First-principles data

When Y5GeSe4 (Immm) is calculated with r²SCAN, the CIE 1976 lightness is 58, the color coordinate a* is -4, the colour coordinate b* is -1 and the C*ab is 4.
We ran r²SCAN on CaPdGa3 (I4mm) and found that its CIE 1976 lightness is 87, its color coordinate a* is -3, its colour coordinate b* is 14 and its C*ab is 15.
When Mg3Pd4Ga4 (Immm) is calculated with r²SCAN, the CIE 1976 lightness is 88, the color coordinate a* is -1, the colour coordinate b* is 8 and the C*ab is 8.
When La4Zn3Ge (P4/mmm) is calculated with r²SCAN, the CIE 1976 lightness is 81, the color coordinate a* is -3, the colour coordinate b* is 3 and the C*ab is 4.
We ran r²SCAN on Y3Ni2Ge4 (C2/m) and found that its CIE 1976 lightness is 69, its color coordinate a* is 7, its colour coordinate b* is 2 and its C*ab is 7.
When Pd7SbTe2 (I4/mmm) is calculated with r²SCAN, the CIE 1976 lightness is 73, the color coordinate a* is 6, the colour coordinate b* is 12 and the C*ab is 13.
When CaLaRu2Si4 (Pm) is calculated with r²SCAN, the CIE 1976 lightness is 71, the color coordinate a* is 0.00, the colour coordinate b* is 0.00 and the C*ab is 0.00.
When Ba2Sr5Bi3P2 (I4/mmm) is calculated with r2SCAN+rVV10, the CIE 1976 lightness is 65, the color coordinate a* is -3, the colour coordinate b* is -4 and the C*ab is 5.
We ran r²SCAN on AgAu6Al2 (C2/m) and found that its CIE 1976 lightness is 91, its color coordinate a* is -1, its colour coordinate b* is 5 and its C*ab is 5.
When CaRh2In3 (Cmcm) is calculated with r²SCAN, the CIE 1976 lightness is 75, the color coordinate a* is 2, the colour coordinate b* is 7 and the C*ab is 7.
When Co3Rh2Ga8 (Cmmm) is calculated with r²SCAN, the CIE 1976 lightness is 77, the color coordinate a* is 0.00, the colour coordinate b* is 9 and the C*ab is 9.
When Ta6PtIn (Pm-3) is calculated with r²SCAN, the CIE 1976 lightness is 83, the color coordinate a* is -2, the colour coordinate b* is 5 and the C*ab is 6.